Calculated properties

Compound & Space group & Theory & net magnetic moment μ [μ_B/atom] \\
\hline
LiNi2VO4 & Cmmm & r2SCAN+U & 0.25 \\
Ra2LaI4Br3 & P21 & r2SCAN+rVV10 & 0.00 \\